Calculated properties

monoclinic Al₃InN₆Sc₂ (C2/m) | PET-OMat-S (machine-learned potential) | lowest optical phonon at the zone centre (negative if imaginary) -129.5 cm⁻¹
hexagonal AgNSn (P6₃mc) | PBEsol | lowest optical phonon at the zone centre (negative if imaginary) -41.63 cm⁻¹